DFT results

Q: What does DFT-PBEsol give for the (100) surface plane of Ir2Pd (I4/mmm, #139) (slab thickness = 5.5 Å)?
A: The N(E) within ~0.2 eV of EF is 1.901 states/eV per atom.

Task: estimate the DFT-r2SCAN result for the (001) surface plane of C49 ZrSi2 (slab thickness = 9.2 Å).
Answer: N(E) within ~0.2 eV of EF 0.361 states/eV per atom

Task: estimate the DFT-PBE result for the (001) surface of tetragonal WSi2 (I4/mmm) (15.7 Å film).
Answer: N(E) within ~0.2 eV of EF 0.363 states/eV per atom

Task: estimate the DFT (LDA) result for the (11-20) surface plane of Pb2CGe (R3m, #160) (slab thickness = 4.9 Å) (remark: doubtful).
Answer: N(E) within ~0.2 eV of EF 0.387 states/eV per atom

Q: What does DFT-PBEsol give for the (110) surface plane of Heusler VMn2Al (Fm-3m, #225) (slab thickness = 4.1 Å) (remark: doubtful)?
A: The N(E) within ~0.2 eV of EF is 0.865 states/eV per atom, the near-EF spin polarization is -42.77 % and the maximum spin magnetic moment on a single atom is 2.049 μB.

Task: estimate the DFT-PBEsol result for a (001) film of ScSe (about 8 Å thick, with In for the outermost Sc).
Answer: N(E) within ~0.2 eV of EF 0.799 states/eV per atom

Task: estimate the DFT-PBEsol result for the (100) surface plane of HfTa2O6 (I4/mmm, #139) (slab thickness = 5.3 Å).
Answer: N(E) within ~0.2 eV of EF 0.618 states/eV per atom

Q: What does AM05 give for the (001) surface of Fe4Co (I4/mmm) (21.4 Å film)?
A: The N(E) within ~0.2 eV of EF is 0.875 states/eV per atom, the near-EF spin polarization is -38.44 % and the maximum spin magnetic moment on a single atom is 3.070 μB.

Task: estimate the DFT-r2SCAN result for the (110) surface plane of MnFe2Co (P4mm, #99) (slab thickness = 5.9 Å).
Answer: N(E) within ~0.2 eV of EF 0.763 states/eV per atom, near-EF spin polarization -55.35 % and maximum spin magnetic moment on a single atom 3.550 μB

Q: What does DFT-r2SCAN give for MoGeSi (Cmcm, #63) (remark: doubtful)?
A: The N(E) within ~0.2 eV of EF is 0.096 states/eV per atom.

Task: estimate the DFT-PBEsol result for a (110) surface slab of CuZn (thickness ≈ 8 Å, Ag substituted for the outermost Cu).
Answer: N(E) within ~0.2 eV of EF 0.375 states/eV per atom

Q: What does r²SCAN+rVV10 give for the (11-20) surface plane of YAuZn4 (P6/mmm, #191) (slab thickness = 8.8 Å) (remark: doubtful)?
A: The N(E) within ~0.2 eV of EF is 0.554 states/eV per atom.

Task: estimate the DFT-PBEsol result for the (010) surface plane of Sn2Si2Ge3C (Cm, #8) (slab thickness = 5.8 Å) (remark: doubtful).
Answer: N(E) within ~0.2 eV of EF 0.286 states/eV per atom

Task: estimate the WC result for the (100) surface plane of Co2Al5 (C2/m, #12) (slab thickness = 12.6 Å).
Answer: N(E) within ~0.2 eV of EF 0.471 states/eV per atom

Task: estimate the DFT-PBEsol result for the (100) surface plane of TiCrO4 (Cmmm, #65) (slab thickness = 9.6 Å).
Answer: N(E) within ~0.2 eV of EF 0.386 states/eV per atom, near-EF spin polarization 100 % and maximum spin magnetic moment on a single atom 1.716 μB

Task: estimate the DFT-PBEsol result for the (11-20) surface plane of TaNbN2 (P-6m2, #187) (slab thickness = 4.4 Å).
Answer: N(E) within ~0.2 eV of EF 0.729 states/eV per atom

Q: What does rSCAN give for a (100) surface slab of NbAl3 (thickness ≈ 8 Å, W substituted for the outermost Al)?
A: The N(E) within ~0.2 eV of EF is 0.692 states/eV per atom.

Q: What does rVV10 give for Mo2Cr (I4/mmm, #139)?
A: The N(E) within ~0.2 eV of EF is 0.714 states/eV per atom and the mean magnitude of the group velocity on the Fermi surface is 5.657 10⁵ m/s.

Task: estimate the DFT (LDA) result for TiZrCN (P4/mmm, #123).
Answer: N(E) within ~0.2 eV of EF 0.334 states/eV per atom and mean magnitude of the group velocity on the Fermi surface 6.041 10⁵ m/s

Task: estimate the DFT (LDA) result for a 2D sheet of ZrMoS4 (Pmmn, #59) (thickness 1 layer).
Answer: N(E) within ~0.2 eV of EF 0.583 states/eV per atom

Q: What does DFT-r2SCAN give for the (010) surface plane of Pt4GeSi (C2/m, #12) (slab thickness = 6.0 Å)?
A: The N(E) within ~0.2 eV of EF is 0.318 states/eV per atom.

Q: What does WC give for TiNbO4 (I-4m2, #119)?
A: The N(E) within ~0.2 eV of EF is 0.596 states/eV per atom, the near-EF spin polarization is 67.57 % and the maximum spin magnetic moment on a single atom is 0.340 μB.

Q: What does DFT-PBE give for the (10-10) surface plane of Hf2ZrC3 (P-3m1, #164) (slab thickness = 8.6 Å)?
A: The N(E) within ~0.2 eV of EF is 0.655 states/eV per atom.

Q: What does revPBE give for a (001) surface slab of Ag (thickness ≈ 12 Å, Au substituted for the outermost Ag)?
A: The N(E) within ~0.2 eV of EF is 0.254 states/eV per atom.

Task: estimate the DFT-PBEsol result for the (001) surface of B20 MnSi (P213) (8.9 Å film).
Answer: N(E) within ~0.2 eV of EF 0.570 states/eV per atom, near-EF spin polarization -38.83 % and maximum spin magnetic moment on a single atom 2.708 μB

Task: estimate the DFT-PBEsol result for NbMo (Cmmm, #65).
Answer: N(E) within ~0.2 eV of EF 0.614 states/eV per atom and mean magnitude of the group velocity on the Fermi surface 7.784 10⁵ m/s

Task: estimate the DFT-PBEsol result for the (100) surface plane of FeB-type ZrSi (slab thickness = 13.9 Å).
Answer: N(E) within ~0.2 eV of EF 0.530 states/eV per atom

Q: What does DFT-PBEsol give for the (001) surface plane of pyrite-type NiS2 (slab thickness = 8.3 Å)?
A: The N(E) within ~0.2 eV of EF is 0.635 states/eV per atom.

Task: estimate the PBE+D3(BJ) result for a 2D sheet of ZrSnTe4 (P2/m, #10) (2L).
Answer: N(E) within ~0.2 eV of EF 0.356 states/eV per atom

Q: What does DFT-PBE give for the (110) surface of FeRu (P4/mmm) (3.6 Å film) (remark: doubtful)?
A: The N(E) within ~0.2 eV of EF is 2.213 states/eV per atom.

Q: What does DFT-PBE give for the (110) surface plane of CsCl-type AlPd (slab thickness = 8.6 Å)?
A: The N(E) within ~0.2 eV of EF is 0.385 states/eV per atom.

Q: What does DFT (LDA) give for a 2D sheet of ZrSnSe2S2 (P2/m, #10) (3L)?
A: The N(E) within ~0.2 eV of EF is 0.206 states/eV per atom.